Simulation summary

clean Ru(0001) compared with amorphous Ta2O5 with an OH density of 4.7 nm⁻², initial uptake of (ethylcyclopentadienyl)(pyrrolyl)ruthenium with no inhibitor, partial pressure of the precursor: 10 Pa by transition-state theory on rev-vdW-DF2//r2SCAN+rVV10 (no better than guessing on published processes) (remark: this method missed its lab check on sticking probabilities; first steps on ideal surfaces, not a film's selectivity; one patch of a glass that a learned potential made; the limits are for a further step that takes 1 s or no time; the slab has a lower form; this approach missed its lab check on selectivity; uptake on Ru(0001) may be too high; uptake on Ta2O5 may be too high) → lower limit of log10 r_uptake(Ru(0001)) − log10 r_uptake(Ta2O5) at 250 °C 0.0, lower limit of log10 r_uptake(Ru(0001)) − log10 r_uptake(Ta2O5) at 350 °C 0.0, upper estimate of log10 of the uptake rate on Ru(0001) relative to Ta2O5 at 250 °C 2.1, upper estimate of log10 of the uptake rate on Ru(0001) relative to Ta2O5 at 350 °C 2.1